DFT results

M-phase (P21/c) ZrO₂ (111) film with 3 layers of metal ions and vacuum on both sides, per face and per 49 Å² cell: 4 O exchanged, each for 2 F
functional: r²SCAN+rVV10
remark: not checked against measurements
average cation Bader charge in cation layer 1 from the surface (averaged over both surfaces): 2.76 e
average cation Bader charge in cation layer 2 from the surface (averaged over both surfaces): 2.67 e

slab model of the orthorhombic Pca21 HfO₂ (111) surface (free-standing, 5 cation layers), polar along c, each face carrying 3 H₂O per 45 Å² surface cell
functional: r²SCAN+rVV10
remark: not checked against measurements
mean cation q_Bader (cation layer 1 from the +P face): 2.66 e
mean cation q_Bader (cation layer 2 from the +P face): 2.66 e
mean cation q_Bader (cation layer 3 from the +P face): 2.66 e
mean cation q_Bader (cation layer 4 from the +P face): 2.66 e
mean cation q_Bader (cation layer 5 from the +P face): 2.67 e

slab model of the orthorhombic Pca21 Hf₀.₅Zr₀.₅O₂ (111) surface (free-standing, 4 cation layers), adsorbate-free, polar along c, Hf and Zr ordered in alternate layers
functional: r²SCAN+rVV10
remark: not checked against measurements
mean cation q_Bader (cation layer 1 from the +P face): 2.64 e
mean cation q_Bader (cation layer 2 from the +P face): 2.67 e
mean cation q_Bader (cation layer 3 from the +P face): 2.68 e
mean cation q_Bader (cation layer 4 from the +P face): 2.64 e